Computed values

- scheelite-type yttrium vanadate: hybrid DFT (HSE06) calculated smallest direct band-gap energy E_g,dir 4.40 eV; vs expt.: YVO4 (I41/amd): band gap = 3.8 eV
- monoclinic Ba₂V₃O₉ [P2₁]: r2SCAN+U calculated smallest direct band-gap energy E_g,dir 1.71 eV
- elpasolite Rb₂KGaF₆ [Fm3̄m]: hybrid DFT (HSE06) calculated smallest direct band-gap energy E_g,dir 8.46 eV, calculated E_g (with SOC) 8.44 eV
- double perovskite tricalcium tellurate: hybrid DFT (HSE06) calculated smallest direct band-gap energy E_g,dir 5.82 eV, mass per unit volume 4.40 g/cm3, formation energy with respect to competing phases 16 meV/atom